First-principles data

4H-SiC, point defect $\mathrm{C_{i}}$, 4H polytype, charge 0, spin 1, about Cs symmetry, nucleus: C with 4 Si at 1.85 to 1.91 Å, 3.75 Å from the atom with the most spin, mean of 4 alike
functional: HSE
¹³C isotropic hyperfine parameter a$_{iso}$: 17.3 MHz
dipolar ¹³C hyperfine coupling constant T (A∥ = a$_{iso}$ + 2T): 1.57 MHz
spin density integrated over the atom's Voronoi cell: 0.032 electrons
s-orbital spin population in the atom's PAW sphere: 0.005 electrons
p contribution to the site's PAW-sphere spin magnetisation: 0.013 electrons